DFT results

tetragonal P42/nmc phase of ZrO2 with Si on 3.12% of the cation sublattice and charge-uncompensated vacancies on 3.12% of the O sublattice, cell and ions relaxed to zero stress, single Zr31SiO62 SQS cell
functional: hybrid DFT (HSE06)
remark: not checked against measurements
shortest lattice parameter of the pseudocubic cell: 5.063 angstrom
intermediate pseudo-cubic cell parameter: 5.064 angstrom
longest cell edge in the pseudocubic setting: 5.169 angstrom

diamond cubic Si in Fd-3m, Ge on Si's site next to interstitial Cr, charge +1, spin 5/2, about C2v symmetry
functional: DD-PBE0 on HSE06 geometries
spin population summed over all Cr atoms: 3.71 electrons
spin population summed over all Ge atoms: 0.06 electrons
spin population summed over all Si atoms: 1.24 electrons

an extra Mg atom in amorphous SiBCN with 8% H, charge 0, mean over cells' lowest sites
functional: DFT (r2SCAN)
remark: not checked against measurements; the glass is a bond-switching model; the guest binds to a flaw of the glass in some cells
dissolution energy relative to bulk Mg: -3.15 eV
solution energy relative to an isolated Mg atom: -4.86 eV

the gas-phase reaction TiCl4 + C6H5OH → Ti(OC6H5)Cl3 + HCl, second reactant: a molecular model of a phenolic hydroxyl; surface modeled: an oxidised carbon mask, or a resist
functional: ωB97M-V//ωB97X-D3(BJ)
Eckart κ(T) for the highest transition state at T = 100 °C: 1.7
Eckart κ(T) for the highest transition state at T = 200 °C: 1.4
Eckart κ(T) for the highest transition state at T = 300 °C: 1.3
Eckart κ(T) for the highest transition state at T = 400 °C: 1.2

dissociative attachment process e + SiClBr2 → Cl⁻ + SiBr2 in the gas phase
functional: PBE0-D3(BJ)//ωB97X-D3(BJ)
remark: not checked against measurements
thermochemical onset at 0 K: -0.51 eV

CH2CH adsorbed on Al-terminated RuAl(100)
functional: rev-vdW-DF2
q_Bader(ads): -0.83 e
adsorption-induced work function change at a coverage of one adsorbate per 1.07 nm²: 0.36 eV
highest harmonic vibrational frequency of the adsorbate: 3037 cm⁻¹

pair of neutral Cr and Ni atoms in vacuum, lowest state found, referenced to the free atoms
functional: scalar-relativistic ωB97M-V
remark: not checked against measurements
interatomic potential at 1.2 Å: 23.12 eV
interatomic potential at 1.3 Å: 13.87 eV
interatomic potential at 1.4 Å: 8.219 eV
interatomic potential at 1.5 Å: 4.807 eV
interatomic potential at 1.6 Å: 2.731 eV
interatomic potential at 1.8 Å: 0.579 eV

wurtzite GaN in P6_3mc, point defect Fe_{Ga}, defect conc. 1E20/cm³, zero charge, 5 unpaired e⁻, temp. 300 K, relaxation-time approx.
functional: r²SCAN + T-matrix and Boltzmann transport
remark: this method missed its lab check; leaves out scattering by the defect's spin or reorientation
phonon frequency at 50% cumulative lattice thermal conductivity: 3.2 THz
mean free path below which phonons carry 50% of the heat: 390 nm

alpha-quartz SiO2 in P3221, B on Si's site next to interstitial Cu, charge -1, spin 1/2, about C2 symmetry, nucleus: Cu with 2 O at 2.07 Å and 1 Si at 2.34 Å, part of the defect and with the most spin
functional: r²SCAN on HSE06 geometries
remark: transition-metal guests' couplings missed their lab check; this charge is never the stable one; much of the isotropic part may be the PAW potential's error; the orbital term is left out, and may be large
isotropic ⁶³Cu HFCC: 3436 MHz

a 5-atom Cu cluster on bare AlN(10-10), lowest flat-lying form
functional: r²SCAN+rVV10
minimum intra-cluster Cu-Cu bond length: 2.34 angstrom
shortest bond length to surface N: 1.91 angstrom
Bader net charge on the supported cluster (positive = electron-deficient): -0.45 e
sum of the Hirshfeld spin moments of the cluster atoms: 0.4 μB
E_adh, frozen free-cluster reference (positive = bound): 7.38 eV

SiC in P6_3mc, brittle cleavage parallel to the (0001) crystallographic plane, 4H, interlayer spacing 1.89 Å at the cut, complementary Si- and C-terminated faces
functional: DFT (r2SCAN)
remark: may depend on the slab's thickness
maximum local magnetic moment at large rigid separation: 0.45 μB

gas-phase dissociation Ge(allyl)2 → Ge(allyl) + allyl
functional: B2GP-PLYP-D3(BJ)//ωB97X-D3(BJ)
remark: not checked against measurements
BDE(0 K): 2.07 eV

amorphous InGaZnO4 of low density (4.75 g/cm³), H atom (of a hydroxyl; nearest O at 0.976 and 2.17 Å; its O has In at 2.24 Å (which has 6 O), In at 2.25 Å (6 O), In at 2.26 Å (5 O)) at interstitial H (charge -1; as a hydroxyl; nearest metals In at 2.7 Å, In at 2.8 Å, In at 2.8 Å, Ga at 2.8 Å and Ga at 2.9 Å)
functional: HSE06 on r²SCAN geometries
remark: such values missed their lab check, which had only other elements; a learned potential made the glass; it may ionize in a larger cell; metals trap two of the electrons, and in HSE06 such forms are almost never as stable as charge +1; includes a lasting rearrangement of the glass
C_Q(²H): 0.268 MHz
EFG asymmetry parameter η: 0.04

gas-phase dissociative ionization e⁻ + c-C4H3F5 → C4H3F4 (SMILES F[C]1CC(F)C1(F)F) + F⁺ + 2 e⁻, parent molecule: 1,1,2,2,3-pentafluorocyclobutane
functional: B2GP-PLYP-D3(BJ)//ωB97X-D3(BJ)
remark: this method's mean absolute error is over its lab check's limit
thermochemical onset at 0 K: 22.35 eV

gaseous Zn(tBu)2, name: bis(tert-butyl)zinc
functional: ωB97M-V//ωB97X-D3(BJ)
C(2p) character of the hole left by vertical ionisation: 70 %
H(1s) character of the hole left by vertical ionisation: 20 %
C(2s) character of the hole left by vertical ionisation: 6 %
share of the vertical-ionization hole orbital not accounted for by the isolated atoms' occupied shells: 5 %
root-mean-square (RMS) radius of the orbital from which the electron is removed in vertical ionization: 2.5 angstrom

InAs in F-43m, Se on As's site at the intrinsic stacking fault on (111), charge +1
functional: r²SCAN (VASP)
remark: not checked against measurements; uncertain by about 0.005 eV from the potential step across the fault
dopant segregation energy at the site closest to the fault plane, taken from the side of the polar fault with the lower dopant energy, negative values meaning segregation is favored: -0.001 eV
dopant segregation energy at the most favorable site near the fault, taken from the side of the polar fault with the lower dopant energy, negative values meaning segregation is favored: -0.008 eV

NaAlSi in P4/nmm, r2SCAN-relaxed structure
functional: PBEsol + Boltzmann transport with a constant mean free path
remark: not checked against measurements
Δρ⊥/ρ0 (orbital, averaged over three axes, Bλ = 100 T·nm): 5.6 %
Δρ⊥/ρ0 (orbital, averaged over three axes, Bλ = 1000 T·nm): 150 %
longitudinal orbital MR (three-axis average, field × mean free path = 100 T nm): 1.6 %
longitudinal orbital MR (three-axis average, field × mean free path = 1000 T nm): 14 %

SiH2I adsorbed on Si-terminated PtSi(011) (axes b < a < c) precovered with 3.8 CH2CHCH2 per nm², 1.58 nm² cell
functional: rev-vdW-DF2
shortest adsorbate-surface Si-Si bond length: 2.36 angstrom
adsorbate Si–H bond length: 1.49 angstrom
adsorbate Si–I bond length: 2.51 angstrom

gaseous ZrCl4(NH3)⁻, doublet, anion of: amminetetrachlorozirconium
functional: ωB97X-D3(BJ)
maximum Hirshfeld spin population on a single Cl atom: 0.06
net Hirshfeld spin of the NH3 fragment: 0.04

zb-AlN:Zn,V with Zn on 4.17% and V on 2.08% of cation sites, cell and ions relaxed to zero stress, single Al45Zn2VN48 SQS cell
functional: r²SCAN+rVV10
cell volume normalised by the number of cation sites: 20.96 Å3

pristine Ru(0001), surface Ru atom (bonded to 9 Ru, and to C of the adsorbate; level with the adsorbate-free surface's top heavy atom) beside intact adsorbed benzaldehyde, adsorption density 0.99 nm⁻²
functional: r²SCAN ΔSCF on r²SCAN+rVV10 geometries
remark: its lab check passed, but had no case like this
Fermi-referenced Ru 3d5/2 XPS binding energy calibrated to a single measured peak: 279.68 eV
Ru 3d5/2 binding energy shift relative to the substrate peak: -0.31 eV
initial-state term of ΔEB(Ru 3d5/2) relative to the substrate line: -0.27 eV
relaxation contribution to the Ru 3d5/2 chemical shift with respect to the substrate peak: -0.04 eV

Al in Fm-3m
functional: DFT (r2SCAN)
remark: not checked against measurements
E_f(V_Al + Al_i) at infinite separation: 4.13 eV

pair of neutral Ne and Se atoms in vacuum, lowest state found, referenced to the free atoms
functional: scalar-relativistic r²SCAN
remark: not checked against measurements
interatomic potential at 0.15 Å: 11265.6 eV
interatomic potential at 0.2 Å: 6530.0 eV
interatomic potential at 0.25 Å: 4167.4 eV
interatomic potential at 0.3 Å: 2738.0 eV
interatomic potential at 0.35 Å: 1858.8 eV
interatomic potential at 0.4 Å: 1301.7 eV

Se-substituted InAs (F-43m, 1.56% Se occupancy on the As site, 2.8×10²⁰ cm⁻³), periodic dopants (q = 0), undoped r2SCAN+rVV10 cell
functional: DFT (r2SCAN)
remark: not checked against measurements
difference in Fermi level depth in the conduction band (with SOC minus without, undoped host, rigid bands, equal electron count): -0.001 eV

InP(100)-(2×2), ending in P dimers with one H each, etch step *In + *PH + HF(g) + H2O(g) → *In-F + *PH-H + H2O(g) (HF splitting its H-F bond over In and PH, with H2O as the proton's relay), lateral cell area of 1.39 nm²
functional: ωB97M-V//r²SCAN+rVV10
remark: not checked against measurements
combined adsorption energy of the two reactant molecules before reaction (negative = exothermic): -0.98 eV
E_rxn, isolated reactants to isolated products: -0.58 eV
reaction energy from the separated reactants to the adsorbed products, before desorption: -1.06 eV
desorption energy (E_des) of the gas-phase product: 0.48 eV

SiH4* → SiH3* + H* on Si-terminated C54-TiSi2(111) with 7.3 Cl/nm² preadsorbed, simulation cell of 1.36 nm² in the surface plane
functional: rev-vdW-DF2
remark: this method missed its lab check on clean surfaces' barriers; the layer has a lower arrangement that the search missed; the surface itself rearranges; counts from the reactant's rearranged layer; the top may be too high, as its layer is in a higher form than the reactant's; may include a further rebuilding of the surface; the clean surface's value is doubtful; it binds differently on the clean surface
ETS(covered) − ETS(clean), both relative to the gas phase: 0.63 eV

BCl3* dissociation to BCl2* + Cl* at the (111) surface of rhodium
functional: harmonic transition-state theory on optB88-vdW//rev-vdW-DF2
remark: the same calculation in rev-vdW-DF2 missed its lab check on barriers
log10 of the forward rate constant in s⁻¹ at 200 °C: 12.0
log10 of the forward rate constant in s⁻¹ at 300 °C: 12.1
log10 of the forward rate constant in s⁻¹ at 400 °C: 12.2
log10 of the reverse rate constant in s⁻¹ at 300 °C, per site at unit coverages: 5.8
log10 of the reactive sticking coefficient at 300 °C: 0.0

amorphous In-Ga-Zn-O (In:Ga:Zn = 3:1:1), Zn atom (bonded to 4 O at 1.97 to 2.05 Å), defect-free, melt-quenched sample 3
functional: DFT (r2SCAN)
remark: such values missed their lab check; a learned potential made the glass
electric quadrupole interaction constant C_Q(⁶⁷Zn): -9.8 MHz
EFG asymmetry parameter η: 0.78

a free-standing (111) film of 5 cation layers cut from polar orthorhombic (Pca21) Hf0.5Zr0.5O2, polar axis c, Hf and Zr in alternate planes, with 4 × (O replaced by 2 F) on each face per 45 Å² cell
functional: r²SCAN+rVV10
remark: not checked against measurements
polymorph energy of the bulk from which the slab was cut, measured from the monoclinic (P21/c) bulk: 38.7 meV per cation
vacuum level step across the film (positive-polarization side minus negative-polarization side): -0.69 eV
IE shift vs. bare film (from bulk Ev, avg. of both faces): 1.69 eV

bare Cu(111) surface, band of the scissor of CH2 bonded to C and S (one mode per cell) at the reacting site after the step EtSH → SEt* + H* (EtSH dissociates at a bond to H), lateral cell size 0.9 nm²
functional: r²SCAN+rVV10
remark: not checked against measurements; the product may have lower forms
infrared intensity I⊥ (per cell, field perpendicular to the surface plane): 0.5 km/mol

solid Mo in Im-3m, etch reaction Mo(s) + 4 CO(g) → Mo(CO)4(g)
functional: r²SCAN+rVV10
overall reaction energy, normalised to the number of atoms removed: -1.61 eV

amorphous In-Ga-Zn-O (In:Ga:Zn = 5:1:6), O atom (bonded to 2 In and 1 Zn; to 2 In and 2 Zn without the defect; 2.21 Å from the defect) at an O vacancy holding one H (charge +1; as H on metal; the missing O was bonded to 2 In and 2 Zn; nearest metals Zn at 2.2 Å, In at 2.2 Å, Zn at 2.6 Å, Zn at 2.6 Å and In at 2.7 Å)
functional: DFT (r2SCAN)
remark: such values missed their lab check; a learned potential made the glass
nuclear quadrupole coupling constant C_Q of ¹⁷O: 4.77 MHz
EFG asymmetry parameter η: 0.15